Simulation summary

## tetragonal Ni4Zn3Si [P4/mmm]
r2SCAN results
width of the photon-energy range with hyperbolic dispersion: 0.00 eV
average interband ε₂ between 800 and 2500 nm: 36

## orthorhombic ScZr3Ni2 [Pmc2_1]
r2SCAN results
width of the photon-energy range with hyperbolic dispersion: 0.00 eV
average interband ε₂ between 800 and 2500 nm: 44

## orthorhombic Sr3Pt4Ge4 [Immm]
r2SCAN results
width of the photon-energy range with hyperbolic dispersion: 0.48 eV
average interband ε₂ between 800 and 2500 nm: 32

## tetragonal CaCoNiAs2 [I-4m2]
r2SCAN results
width of the photon-energy range with hyperbolic dispersion: 0.00 eV
average interband ε₂ between 800 and 2500 nm: 27

## orthorhombic LaAu4Ge2 [Cmmm]
r2SCAN results
width of the photon-energy range with hyperbolic dispersion: 0.00 eV
average interband ε₂ between 800 and 2500 nm: 32

## orthorhombic MgNiGe [Pnma]
r2SCAN results
width of the photon-energy range with hyperbolic dispersion: 0.00 eV
average interband ε₂ between 800 and 2500 nm: 38

## orthorhombic ScAuZn3 [Imm2]
r2SCAN results
width of the photon-energy range with hyperbolic dispersion: 0.00 eV
average interband ε₂ between 800 and 2500 nm: 31

## Ag3ScSb3Se8 [R-3m]
r2SCAN results
width of the photon-energy range with hyperbolic dispersion: 0.00 eV
average interband ε₂ between 800 and 2500 nm: 6.2

## tetragonal Sr2NiPd3Sb4 [P-4m2]
r2SCAN results
width of the photon-energy range with hyperbolic dispersion: 0.00 eV
average interband ε₂ between 800 and 2500 nm: 31

## BaCa2Ag3 [P4/mmm]
r2SCAN results
width of the photon-energy range with hyperbolic dispersion: 0.00 eV
average interband ε₂ between 800 and 2500 nm: 15

## rhombohedral Ba3Pt7Sn2 [R-3m]
r2SCAN results
width of the photon-energy range with hyperbolic dispersion: 0.00 eV
average interband ε₂ between 800 and 2500 nm: 39

## monoclinic Y2Cu2Ga3 [C2/m]
r2SCAN results
width of the photon-energy range with hyperbolic dispersion: 0.00 eV
average interband ε₂ between 800 and 2500 nm: 39

## orthorhombic TaWMo [Fmm2]
r2SCAN results
width of the photon-energy range with hyperbolic dispersion: 0.00 eV
average interband ε₂ between 800 and 2500 nm: 35

## rhombohedral Sr2Ca2Zn3 [R-3m]
r2SCAN results
width of the photon-energy range with hyperbolic dispersion: 0.00 eV
average interband ε₂ between 800 and 2500 nm: 43

## Sc4Ag3Ga [P4/mmm]
r2SCAN results
width of the photon-energy range with hyperbolic dispersion: 0.00 eV
average interband ε₂ between 800 and 2500 nm: 24

## tetragonal CrNi9Ge2 [P4/mmm]
r2SCAN results
width of the photon-energy range with hyperbolic dispersion: 0.00 eV
average interband ε₂ between 800 and 2500 nm: 61